{"compound": "Y₂ScH₆", "space_group": "I4/mmm", "method": "DFT (r2SCAN)", "formation energy [eV/atom]": -0.77}
{"compound": "Na₂ZnSnS₄", "space_group": "I4̄", "method": "hybrid DFT (HSE06)", "calculated least direct gap [eV]": 3.20, "density [g/cm³]": 2.98, "energy above competing phases [meV/atom]": 5, "experiment": "band gap = 3.1 eV (tetragonal)"}
{"compound": "PrCo₅P₃", "space_group": "Cmcm", "method": "DFT-PBE", "formation energy [eV/atom]": -0.78}
{"compound": "Cr₂PtAu", "space_group": "I4/mmm", "method": "DFT-PBE", "density [g/cm³]": 13.64, "energy above competing phases [meV/atom]": 64, "cohesive energy [eV/atom]": 4.31, "states at Fermi level [per eV per atom]": 0.83}